AgInSn<sub>2</sub> (#123)
functional: MACE-MPA-0 (machine-learned potential)
bulk modulus: 42 GPa

NbW<sub>3</sub>Mo<sub>8</sub> (#65)
functional: r2SCAN+SOC
formation energy: 0.0 eV/atom

Sr<sub>2</sub>Pt<sub>3</sub>Al<sub>4</sub>Ge (#115), substitutional Pb impurity at the Ge site, 1 in 4
functional: rev-vdW-DF2
remark: doubtful: it includes the strain energy of another functional's geometry
substitution energy: 1.1 eV

theta-Al2O3 (C2/m), W substituting for Al (4-fold site), 1 in 12
functional: DFT-PBEsol
remark: doubtful: two programs disagree under PBEsol
largest spin moment on one atom: 1.410 μB

Mg<sub>2</sub>Cd<sub>5</sub>ZnS<sub>8</sub> (#8)
functional: DFT-r2SCAN
lattice constant a: 15.05 Å
lattice constant b: 4.074 Å
lattice constant c: 14.14 Å

ZrWN<sub>2</sub> (#187), substitutional Hf impurity at the Zr site, 1 in 8
functional: DFT-r2SCAN
lattice constant a: 3.656 Å
lattice constant c: 4.414 Å
mean distance from the doped site to its 5 nearest neighbours: 2.114 Å
change in volume per atom: -0.217 %

LaY5Sb6 (C2/m), Sm substituting for Y (site 3 of 3), 1 in 15
functional: DFT-PBEsol
density of states within about 0.4 eV of the Fermi level: 0.375 states/eV per atom
spin polarisation near the Fermi level: 51.76 %
net spin moment of the cell: 5.447 μB
largest spin moment on one atom: 5.496 μB

Mo<sub>4</sub>S<sub>5</sub>Se<sub>2</sub>Te (#6), 2D slab, 3 layers
functional: r2SCAN+D3(BJ)
remark: doubtful
electron affinity: 3.9 eV

In<sub>2</sub>SnTe (#122), substitutional Zn impurity at the In site, 1 in 16
functional: DFT-r2SCAN
substitution energy: 0.6 eV

RhAgTe<sub>4</sub> (#10), neutral vacancy on the Te sublattice (3-fold site), 24-atom cell
functional: DFT (LDA)
density of states within about 0.4 eV of the Fermi level: 0.445 states/eV per atom

Ta<sub>2</sub>Rh<sub>5</sub>Ni (#55), substitutional Pt impurity at the Ni site, 1 in 4
functional: r2SCAN+rVV10
density of states within about 0.4 eV of the Fermi level: 0.587 states/eV per atom

SrFe<sub>2</sub>NAs (#63)
functional: DFT-HSE06
theoretical band gap: 0.0 eV